{"formula": "β-Si3N4", "sg": "P63/m", "case": "C on Si's site next to a vacancy of N, charge 0, spin 1/2, on the N site with 3 Si at a mean 1.73 Å, about Cs symmetry, nucleus: Si with 3 N at 1.76 to 1.79 Å, 3.34 Å from the atom with the most spin", "xc": "PBEsol on HSE06 geometries", "remark": "the isotropic part lacks core polarization", "Si-29 contact hyperfine constant [MHz]": -23.1, "²⁹Si anisotropic hyperfine parameter b (with A∥ = a + 2b) [MHz]": -1.54}
{"formula": "4H-SiC", "sg": "P63mc", "case": "N on C's site next to interstitial F, 4H polytype, charge +1, spin 1/2, on the quasi-cubic site of C, about Cs symmetry, nucleus: Si with 4 C at 1.87 to 1.88 Å, 3.94 Å from the atom with the most spin, mean of 2 alike", "xc": "HSE06", "remark": "this charge is never the stable one; rough, as it's sensitive to the k-mesh; the isotropic part lacks core polarization", "Si-29 contact hyperfine constant [MHz]": -4.46, "²⁹Si anisotropic hyperfine parameter b (with A∥ = a + 2b) [MHz]": -1.32}
{"formula": "diamond cubic Si", "case": "substitutional Au, charge 0, spin 1/2, about C1 symmetry, nucleus: Si with 3 Si at 2.30 to 2.36 Å and 1 Au at 2.38 Å, 3.95 Å from the atom with the most spin", "xc": "r2SCAN on HSE06 geometries", "remark": "not the lowest state that a search found; the ground state is unsure; rough, as it's sensitive to the k-mesh; the isotropic part lacks core polarization", "Si-29 contact hyperfine constant [MHz]": -17.2, "²⁹Si anisotropic hyperfine parameter b (with A∥ = a + 2b) [MHz]": -6.77}
{"formula": "sinoite (Si₂N₂O)", "case": "Si-site vacancy complexed with an O-on-N antisite defect, charge -2, spin 1/2, about C1 symmetry, nucleus: Si with 3 N at 1.64 to 1.77 Å and 1 O at 1.65 Å, 3.08 Å from the atom with the most spin", "xc": "PBEsol on HSE06 geometries", "remark": "the isotropic part lacks core polarization", "Si-29 contact hyperfine constant [MHz]": 11.4, "²⁹Si anisotropic hyperfine parameter b (with A∥ = a + 2b) [MHz]": 0.73}
{"formula": "low quartz (SiO₂)", "case": "Si-site Ge complexed with O-site F, charge 0, spin 1/2, about C1 symmetry, nucleus: Si with 4 O at 1.61 to 1.62 Å, 2.98 Å from the atom with the most spin", "xc": "HSE06", "remark": "the isotropic part lacks core polarization", "Si-29 contact hyperfine constant [MHz]": 4.47, "²⁹Si anisotropic hyperfine parameter b (with A∥ = a + 2b) [MHz]": 0.44}